monoclinic Al₃As₂In₃P₄ (Cm, no. 8), neutral aluminum-on-indium antisite (next to 4 P), 36-atom supercell, referenced to the pure elements by WC (remark: doubtful: it includes the strain energy of another functional's geometry) -> defect formation energy -0.86 eV
MnSe (C2/m), neutral Se-on-Mn antisite, under +2% of biaxial strain in the (11-20) plane, 36-atom cell, Se-rich by PBEsol -> defect formation energy 1.32 eV
La3YO6 (P3m1), neutral O vacancy (site 6 of 6), 30-atom cell, from the pure elements by rSCAN (remark: doubtful: it includes the strain energy of another functional's geometry) -> defect formation energy 6.75 eV
triclinic CGeSi₂ (P1, no. 1), neutral vacancy on the carbon sublattice (site 2 of 3), 36-atom supercell, referenced to the pure elements by MS2 (remark: doubtful: it includes the strain energy of another functional's geometry) -> defect formation energy 2.00 eV
orthorhombic BN (Fmm2, no. 42), neutral hydrogen in an interstitial position, (010) biaxial strain ε = +0.75%, 24-atom cell, B-rich limit by LDA (remark: doubtful: it includes the strain energy of another functional's geometry) -> defect formation energy 2.63 eV
C15b Laves phase Cu₄MgSn, neutral magnesium-on-tin antisite, 24-atom supercell, referenced to the pure elements by r2SCAN -> defect formation energy 0.10 eV
orthorhombic Co₂NiPt (Pmmm, no. 47), neutral carbon in an interstitial position, 32-atom supercell, referenced to the pure elements by PBEsol -> defect formation energy 1.29 eV
orthorhombic C₃Ta₂Ti (Immm, no. 71), neutral hydrogen in an interstitial position, 30-atom supercell, referenced to the pure elements by PBEsol -> defect formation energy 1.69 eV